| Compound | Theory | Remark | Result |
|---|---|---|---|
| adsorbed Ir monomer on compressively strained Cu(100) (3%, biaxial) | r2SCAN+rVV10 | not checked against measurements | adatom migration barrier for hopping in the most favourable direction 1.009 eV; barrier for replacement of a surface-layer atom by the adatom (exchange process) 0.846 eV |
| single Au adatom on a 1-ML pseudomorphic Au film on W(110) | r2SCAN+rVV10 | not checked against measurements; the added element's arrangement is assumed | adatom migration barrier for hopping in the most favourable direction 0.300 eV; barrier for replacement of a surface-layer atom by the adatom (exchange process) 0.733 eV |
| individual Au atom on the (0001) surface of Ru | RPBE | the same calculation in r2SCAN+rVV10 missed its lab check on barriers | adatom migration barrier for hopping in the most favourable direction 0.089 eV |
| single Mo adatom on Ag-substituted Ta(110) (Ag in 1/4 of the top layer) | r2SCAN+rVV10 | not checked against measurements; the added element's arrangement is assumed | adatom migration barrier for hopping in the most favourable direction 1.110 eV; barrier for replacement of a surface-layer atom by the adatom (exchange process) 0.692 eV |
| single Cu adatom on Mg-substituted Mo(110) (Mg in 1/4 of the top layer) | DFT (PBEsol) | not checked against measurements; the added element's arrangement is assumed | adatom migration barrier for hopping in the most favourable direction 0.745 eV |